First-principles data

| formula | case | functional | remark | lg of the uptake rate on TiN(100) relative to that on SiO$_2$, at 150 °C | lg of the uptake rate on TiN(100) relative to that on SiO$_2$, at 250 °C | lg of the uptake rate on TiN(100) relative to that on SiO$_2$, at 350 °C |
|---|---|---|---|---|---|---|
| uncovered TiN(100) compared with amorphous SiO$_2$ having an OH density of 4.1 nm⁻² | initial uptake of bis(cyclopentadienyl)nickel with no inhibitor, partial pressure of the precursor: 10 Pa | transition-state theory on rev-vdW-DF2//r2SCAN+rVV10 (no better than guessing on published processes) | this method missed its lab check on sticking probabilities; first steps on ideal surfaces, not a film's selectivity; one patch of a glass that a learned potential made; the slab has a lower form; this approach missed its lab check on selectivity; uptake on TiN(100) may be too high | 7.0 | 6.4 | 6.0 |